First-principles data

Q: What does BEEF-vdW on rescaled rev-vdW-DF2 geometries give for Mg-for-N substitution at one site in the top plane of the N-terminated epsilon-TaN(10-11) surface (structural relaxation displaces magnesium from the site) (remark: the same calculation in rev-vdW-DF2 missed its lab check on pure metals; reference state: metastable, as a structure with a displaced host atom lies over 1 eV lower)?
A: The segregation energy (from the like site 4.8 Å deep, negative if this site is favored) is -7.89 eV.

Task: estimate the RPBE ΔSCF on r2SCAN+rVV10 geometries result for a C atom (in C8H24N4Ta; bonded to 3 H and N; one of 8 alike) of reacted Ta(NMe2)5 (split into C8H24N4Ta (on Rh) and C2H6N (on Rh)) on bare (111)-oriented rhodium surface (at a coverage of 1.01/nm²) (remark: not checked against measurements; other products may be lower; the hole is probably overscreened in this small cell; a charge-transfer final state, so the main line may lie higher).
Answer: core-level C 1s binding-energy shift (relative to C bonded to 3 H and N in gaseous Ta(NMe2)5, after adding the adsorbate-free surface's work function) 0.43 eV

Task: estimate the DFT (r2SCAN) result for Si on Hf's site next to W on Hf's site in monoclinic HfO2 in P21/c (in its lowest form at each charge) (remark: the supercell may bias an open shell's anisotropy; not checked against measurements).
Answer: slope of the formation energy with tensile biaxial strain in the (001) plane (charge 0) 102 meV/% and slope of the formation energy with tensile strain under uniaxial stress along [100] (charge 0) -15 meV/%

Task: estimate the HISS result for interstitial O at the interfaces of SiO2 on both polar surfaces of Al0.25Ga0.75N (0.3 Å into the amorphous SiO2 from interface 2, the N face, (000-1), of Al0.25Ga0.75N against SiO2, bonded to 1 Ga + 1 O + 1 Si at charge +2, bonded to 1 Ga + 1 Si at charge -2, Fermi level at the VBM of Al0.25Ga0.75N, against O2 molecules) (remark: one site in one model; not converged with the cell's size; an unsure charge correction; its depth differs with its charge; not checked against measurements).
Answer: formation energy (charge -2) 5.28 eV

Q: What does DFT (r2SCAN) give for P on the Zn site (P_Zn) in zincblende ZnSe in F-43m (q = +1)?
A: The distance from P to Se (the 4 nearest Se) is 2.53 Å and the stretching force constant between P and Se (the 4 nearest Se) is 2.0 eV/Å².

Q: What does RPBE on r2SCAN geometries give for Os on Ti's site in TiC in Fm-3m (rich limits set by the pure elements or spontaneous vacancies, ignoring other compounds) (remark: not checked against measurements)?
A: The solution energy (Ti-rich, Os from bulk Os) is 1.78 eV and the solution energy (C-rich, Os from bulk Os) is 1.28 eV.

Q: What does optB88-vdW//rev-vdW-DF2 give for cyclo[CH2CHCHCHCHCH] adsorbed on Ru/Si-terminated CsCl-type RuSi(110) precovered with 14.4 Si per nm² (0.97 nm² of surface per periodic cell) (remark: the same calculation in rev-vdW-DF2 missed its lab check on clean surfaces)?
A: The formation energy (against CH4(g) and H2(g)) is 5.32 eV and the change in adsorption energy from the clean surface (positive if weaker) is -0.16 eV.

Task: estimate the DFT (PBEsol) result for the band of the Si-O stretch of OH bonded to Hf and Si (one mode per cell) at the reacting site before the step O-HfCl3* + MeNH2 → O-HfCl2(NHMe)* + HCl (earlier: HfCl4 binds at O-H and loses Cl as HCl) on α-cristobalite SiO2(101) surface with 4.9 single silanol groups per nm² (cell covering 1.6 square nanometres) (remark: not checked against measurements; less sure, as it couples to atoms that were held; rough, from few k-points).
Answer: infrared intensity (per cell, summed over both in-plane directions) 440 km/mol

Q: What does r2SCAN-D4//ωB97X-D3(BJ) give for the gas-phase dissociation Mg(NHMe)(NEtMe) → Mg(NHMe) + NEtMe (remark: not checked against measurements)?
A: The bond dissociation energy at 0 K is 2.66 eV.

Q: What does ωB97M-V/SMD//B3LYP-D4 give for the aqueous cleavage of the Si-Si bond of SiH-Si at a corner of a ten-atom cage cut from silicon and capped with H, as on a (111) face (a cluster model of silicon) by water (helped by H3PO4) (3 further explicit waters, etchant at 1 mol/L, an alternative to the lowest path found, associative path) (remark: this method missed its lab check)?
A: The Gibbs energy barrier at 25 °C (largest rise from the reactants or any minimum reached first) is 167.9 kJ/mol.

Q: What does r2SCAN+rVV10 give for the reaction H(surface) + 1/2 Br2(g) → Br(surface) + 1/2 H2(g) on germanium (110), monolayer hydrogen-terminated (one H per top Ge atom), after 0.7 H per nm² are replaced by bromine (simulation cell with a 1.36 nm² cross-section parallel to the surface) (remark: this method missed its lab check on metals)?
A: The mean reaction energy (from zero up to this coverage) is -1.44 eV.

Q: What does RPBE-D3//r2SCAN+rVV10 give for Si2H6 at the clean hexagonal La2O3(0001) surface (0.83 intact molecules per nm²) (remark: not checked against measurements; at best metastable, as a reacted form is lower in r2SCAN+rVV10)?
A: The adsorption energy (negative if bound) is -0.28 eV.